[rev-vdW-DF2] Al(CH3)2 adsorbed on Al/Ni-terminated NiAl(110) precovered with 2.4 acac per nm², 1.64 nm² cell, acac: acetylacetonate: minimum bond length from adsorbed-species aluminum to surface nickel = 2.53 Å, shortest bond from adsorbate Al to surface Al = 2.92 Å, aluminum–carbon bond length in the adsorbate = 1.99 Å, maximum C–H bond distance in the adsorbate = 1.11 Å
[ωB97M-V/SMD//B3LYP-D4] the third intermediate in the aqueous cleavage of the Ge-O bond of Ge(OH)3-OGe(OH)3 (a cluster model of GeO2) by oxalic acid, 3 further explicit waters, etchant at 1 mol/L, associative path; at this point: adduct: Ge(central)–O(leaving) Wiberg index = 0.64, q_IAO(central Ge) = 1.70 e, IAO charge on the leaving O = -0.94 e
[r2SCAN ΔSCF on r2SCAN+rVV10 geometries] hydroxylated hexagonal La2O3(0001) (10.0 OH/nm²), Xe atom (no bond to the surface) of reacted XeF2 (split into Xe (with no bond to the surface) and 2 × F (on La)), at a coverage of 0.83/nm² (remark: not checked against measurements; one of several forms of this termination; the surface is metastable, as it has a lower form; other products may be lower): initial-state contribution to the xenon 3d5/2 chemical shift from xenon with 2 bonded fluorine neighbours in XeF2 vapour = -4.01 eV
[DD-RSH-CAM] zinc telluride, iridium incorporated on the zinc sublattice (IrZn): minimum Ir–Te interatomic distance in charge state +2 = 2.54 Å, Δr(Ir) from the lattice site, q = +2 = 0.03 Å, minimum Ir–Te interatomic distance in charge state +1 = 2.55 Å, Δr(Ir) from the lattice site, q = +1 = 0.32 Å, minimum Ir–Te interatomic distance in charge state 0 = 2.61 Å, Δr(Ir) from the lattice site, q = 0 = 0.04 Å
[HSE06 hybrid DFT] free-standing hexagonal BN monolayer with one B atom replaced by Hf: ground-state charge for electron chemical potential at midgap = 0.00 e, highest stable charge state = 1 e, q_min (stable charge states) = 0.00 e
[LC-ωPBE-D3(BJ)/SMD//B3LYP-D4] H3PO4-aided breaking of the Si-Si bond by H2O under aqueous conditions in silicon modeled as the cluster SiH(SiH3)F-SiH3, associative attack at 1 molar etchant, with 3 more water molecules included explicitly (remark: this method missed its lab check; in ωB97M-V/SMD it lies below a neighboring minimum, so is no barrier from that side): relative free energy of TS3 (3 H transfers, 25 °C, isolated reactants = 0) = 108.6 kJ mol⁻¹
[r2SCAN-D4/SMD//B3LYP-D4] aqueous HF + H3O⁺ attack on the Si-H bond of the SiGe model cluster SiH(GeH3)2-H, 3 more waters included explicitly, 1 mol dm⁻³ etchant with its components already associated, proceeds directly with no adduct (remark: this method missed its lab check): G_rel of the reactant complex (RC) at 25 °C, with the infinitely separated reactants set to zero = 30.1 kJ mol⁻¹, G(TS) − ΣG(isolated reactants) at 25 °C for Si–F formation and Si–H scission with transfer of 3 H = 89.7 kJ mol⁻¹, Gibbs energy ΔG of the post-reactive complex relative to the reactants at infinite separation (25 °C) = -25.8 kJ mol⁻¹
[TASK] vacant N site near the boundary between Si3N4 and GaN(1-100), 1.6 Å into the GaN from interface 2, site bonded to 4 Ga (remark: one site in one model; a metastable level in HSE06; not converged with the cell's size; the same calculation in HSE06 missed its lab check): Et − Ev (+3/+2), GaN = 0.43 eV